[HSE06 ΔSCF] amorphous Al2O3 on an amorphous In3GaZn2O8 substrate, In atom (bonded to 5 O at 2.06 to 2.31 Å and 1 F at 2.27 Å; bonded to the added F; 6.6 Å into the amorphous In3GaZn2O8 from the interface) at an O vacancy with added 2 F (charge 0; 6.6 Å into the amorphous In3GaZn2O8 from the interface) in a stack (remark: atoms' shifts narrowly missed their lab check; one small model of the interface; includes a wider rearrangement of the stack): In 3d binding energy shift with respect to the same atom without the defect = 0.42 eV